Simulation summary

With r2SCAN, for the best-conducting or the mean polarisation, we obtain for Tl<sub>5</sub>MgCa<sub>4</sub> in P4/mmm, no. 123 a lowest plasmon excitation energy (polarization-averaged or polarized along the best-conducting direction) of 10.61 eV.
With r2SCAN+rVV10, for the best-conducting or the mean polarisation, we obtain for Ba<sub>3</sub>N<sub>4</sub> in C2, no. 5 a lowest plasmon excitation energy (polarization-averaged or polarized along the best-conducting direction) of 3.28 eV.
Calculations on Ga<sub>3</sub>MgLi<sub>2</sub> in R-3m, no. 166 with r2SCAN, for the best-conducting or the mean polarisation (remark: above a zero of ε1 at 1.00 eV that is too damped to count) yield a lowest plasmon excitation energy (polarization-averaged or polarized along the best-conducting direction) of 13.54 eV.
With r2SCAN+rVV10, for the best-conducting or the mean polarisation, we obtain for CuLiTe<sub>2</sub> in Pmm2, no. 25 a lowest plasmon excitation energy (polarization-averaged or polarized along the best-conducting direction) of 16.16 eV.
Calculations on Mg2PdIn in P4/mmm with r2SCAN+rVV10, for the best-conducting or the mean polarisation yield a lowest plasmon excitation energy (polarization-averaged or polarized along the best-conducting direction) of 12.69 eV.
With r2SCAN, for the best-conducting or the mean polarisation, we obtain for Ac2CdH2 in I4/mmm (wavelength: 633, thickness: 10) a lowest plasmon excitation energy (polarization-averaged or polarized along the best-conducting direction) of 9.18 eV.
Calculations on Al<sub>2</sub>Rh<sub>2</sub>Ba in I4/mmm, no. 139 (wavelength: 633, thickness: 10) with PBEsol, for the best-conducting or the mean polarisation yield a lowest plasmon excitation energy (polarization-averaged or polarized along the best-conducting direction) of 11.66 eV.
With r2SCAN, for the best-conducting or the mean polarisation, we obtain for ZrIn3SiTe in P4/nmm a lowest plasmon excitation energy (polarization-averaged or polarized along the best-conducting direction) of 14.04 eV.